Li5Ga4 (P-3m1): theory against experiment

Lattice constant a. Calculations give 4.318 Å with r2SCAN. Experiment gives 4.375 Å (trigonal, X-ray diffraction).

Density. Calculations give 3.96 g/cm³ with r2SCAN+rVV10 and 3.91 g/cm³ with r2SCAN. In the lab it is 3.8 g/cm³ (trigonal, X-ray diffraction).

Lattice constant c. Calculations give 8.23 Å with r2SCAN. Measurements give 8.257 Å (trigonal, X-ray diffraction).